Computed values

* Hg2Be2S3Te (space group Cm): DFT (r2SCAN) volume 21.9 Å³/atom
* Hg3Pb2S2Te3 (space group Cm), constrained to the Cd2Hg3S2Te3 lattice: hybrid DFT (HSE06) calculated band gap 0.94 eV